Simulation summary

compound  symmetry  functional  E$_f$ [eV per atom]
Pd$_3$CaB  R3m  DFT-r2SCAN  -0.56
Pt$_2$LaSr$_4$  C2/c  DFT-r2SCAN  -0.68
Zn$_3$CuNi$_5$  I4mm  DFT-r2SCAN  -0.13
ZnCd$_2$I$_6$  P$\bar{3}$1m  DFT-r2SCAN  -0.67